First-principles data

aluminum orthotantalate (AlTaO4) (I41md), temperature: 300 by Boltzmann equation in PET-MAD, on a structure that the potential relaxed and DFT didn't → ratio of coherences' conductivity κ_C to total lattice thermal conductivity at room temperature (Boltzmann equation, machine-learned force field) 5 %, 4-phonon scattering normalised by total scattering for heat-transporting modes at room temperature (phonon Boltzmann equation, MLFF) 5 %, thermal-conductivity-weighted median phonon mean free path at room temperature from the BTE with a machine-learning interatomic potential 26.1 nm
Zn4HgO5 (C2/c), temperature: 300 by Boltzmann equation in PET-MAD, on a structure that the potential relaxed and DFT didn't → ratio of coherences' conductivity κ_C to total lattice thermal conductivity at room temperature (Boltzmann equation, machine-learned force field) 3 %, 4-phonon scattering normalised by total scattering for heat-transporting modes at room temperature (phonon Boltzmann equation, MLFF) 10 %, thermal-conductivity-weighted median phonon mean free path at room temperature from the BTE with a machine-learning interatomic potential 29.4 nm
SrCa2I4Br2 (C2/m), temperature: 300 by Boltzmann equation in PET-MAD, on a structure that the potential relaxed and DFT didn't → ratio of coherences' conductivity κ_C to total lattice thermal conductivity at room temperature (Boltzmann equation, machine-learned force field) 18 %, 4-phonon scattering normalised by total scattering for heat-transporting modes at room temperature (phonon Boltzmann equation, MLFF) 20 %, thermal-conductivity-weighted median phonon mean free path at room temperature from the BTE with a machine-learning interatomic potential 4.6 nm
TaGaZn2N4 (Pmn21), temperature: 300 by Boltzmann equation in PET-MAD, on a structure that the potential relaxed and DFT didn't → ratio of coherences' conductivity κ_C to total lattice thermal conductivity at room temperature (Boltzmann equation, machine-learned force field) 0.0 %, 4-phonon scattering normalised by total scattering for heat-transporting modes at room temperature (phonon Boltzmann equation, MLFF) 4 %, thermal-conductivity-weighted median phonon mean free path at room temperature from the BTE with a machine-learning interatomic potential 286.6 nm
matlockite-type BaIF (P4/nmm), temperature: 300 by Boltzmann equation in PET-MAD, on a structure that the potential relaxed and DFT didn't → ratio of coherences' conductivity κ_C to total lattice thermal conductivity at room temperature (Boltzmann equation, machine-learned force field) 8 %, 4-phonon scattering normalised by total scattering for heat-transporting modes at room temperature (phonon Boltzmann equation, MLFF) 15 %, thermal-conductivity-weighted median phonon mean free path at room temperature from the BTE with a machine-learning interatomic potential 6.6 nm
hexagonal diyttrium dioxide sulfide (P-3m1), temperature: 300 by Boltzmann equation in PET-MAD, on a structure that the potential relaxed and DFT didn't → ratio of coherences' conductivity κ_C to total lattice thermal conductivity at room temperature (Boltzmann equation, machine-learned force field) 1 %, 4-phonon scattering normalised by total scattering for heat-transporting modes at room temperature (phonon Boltzmann equation, MLFF) 4 %, thermal-conductivity-weighted median phonon mean free path at room temperature from the BTE with a machine-learning interatomic potential 42.2 nm
CaMgGeO4 (Pnma), temperature: 300 by Boltzmann equation in PET-MAD, on a structure that the potential relaxed and DFT didn't → ratio of coherences' conductivity κ_C to total lattice thermal conductivity at room temperature (Boltzmann equation, machine-learned force field) 5 %, 4-phonon scattering normalised by total scattering for heat-transporting modes at room temperature (phonon Boltzmann equation, MLFF) 3 %, thermal-conductivity-weighted median phonon mean free path at room temperature from the BTE with a machine-learning interatomic potential 38.3 nm
CuGa3P2S2 (Pmn21), temperature: 300 by Boltzmann equation in PET-MAD, on a structure that the potential relaxed and DFT didn't → ratio of coherences' conductivity κ_C to total lattice thermal conductivity at room temperature (Boltzmann equation, machine-learned force field) 1 %, 4-phonon scattering normalised by total scattering for heat-transporting modes at room temperature (phonon Boltzmann equation, MLFF) 9 %, thermal-conductivity-weighted median phonon mean free path at room temperature from the BTE with a machine-learning interatomic potential 272.7 nm